DFT results

Ru2LaSb2 [I4/mmm]
functional: r²SCAN
5s orbital population per Sb atom (occupied states): 1.5
mean energy of the filled antimony 5s states measured from the Fermi level: -10.55 eV
5p orbital population per Sb atom (occupied states): 3.2
mean energy of the filled antimony 5p states measured from the Fermi level: -4.22 eV